First-principles data

Crystal  Space group  Method  E_f [eV per atom]
Se2TeY2  Immm  DFT (PBEsol)  -1.7